When the [OV]⁰ point defect in the 3C polytype of SiC at (+0.8, +0.8, 0) percent strain is calculated with r²SCAN with broken-symmetry determinants, the energy of the spin-zero state above the triplet is 0.18 eV.